DFT results

We ran r²SCAN on LiH$_{2}$AsO$_{4}$ [Pna2$_{1}$] and found that its ν of the strongest IR band is 2598 1/cm, its IR intensity of the most intense mode is 3006 km/mol, its total infrared absorption intensity is 10561 km/mol and its highest polar longitudinal optical phonon frequency is 2884 1/cm.